Computed values

aluminium (Al) (space group P31m) was studied in HSE12s+SOC (remark: doubtful), where its density of states within about 0.4 eV of the Fermi level equals 0.406 states/eV per atom.

Within r²SCAN, Rh2ZnPdBi8 (space group I4/mmm) (remark: doubtful) is found to have a density of states within about 0.4 eV of the Fermi level of 0.340 states/eV per atom and an energy of mixing from RhPdBi4 and RhZnBi4 in the P4/mmm structure of -15.57 meV/atom.

Within optPBE-vdW, neutral Si on the Co site (6-fold site) in Zr₄Co₇Ge₃Si₃ (space group R3m) (34-atom host supercell) is found to have a density of states within about 0.4 eV of the Fermi level of 0.653 states/eV per atom.

Within LDA, substitutional Rh on the Ti site in 211 MAX phase Ti₂AlC (on 1 of 16 sublattice sites) is found to have a density of states within about 0.4 eV of the Fermi level of 0.489 states/eV per atom.

Zr2NiIr3 (space group R-3m) was studied in r²SCAN, where its density of states within about 0.4 eV of the Fermi level equals 0.927 states/eV per atom.

Within PBEsol, substitutional P on the Ge site (next to 1 Ge and 3 Sn) in Sn₅Ge₇ (space group P3) (on 1 of 21 sublattice sites) is found to have a density of states within about 0.4 eV of the Fermi level of 0.203 states/eV per atom.

Ti₁₃Mo₁₃SiC₂₅ (space group R3) was studied in r²SCAN, where its density of states within about 0.4 eV of the Fermi level equals 0.103 states/eV per atom.

Within r²SCAN, Ti substituting for Ta (site 2 of 4) in Ta7Mo (space group P2/m) (1 in 28) is found to have a density of states within about 0.4 eV of the Fermi level of 1.158 states/eV per atom.